Simulation summary

Compound & Space group & System & Functional & Remark & Result \\
\hline
orthorhombic BeCd$_{2}$O$_{3}$ & Cmc2$_{1}$, #36 & substitutional N impurity at the O site ($\mathrm{N_{O}}$), on the 8b lattice site at 0.14, 0.19, 0.55 & r2SCAN with HSE06 band edges & - & unpaired electrons (charge +1) 2; unpaired electrons (charge 0) 1; unpaired electrons (charge -1) 0.00 \\
Ta2Mo2O11 & R-3m & O vacancy, site 18h at 0.16 0.84 0.08 & r2SCAN+rVV10 with HSE06 band edges & further charges may be stable & unpaired electrons (charge +2) 0.00; unpaired electrons (charge +1) 1 \\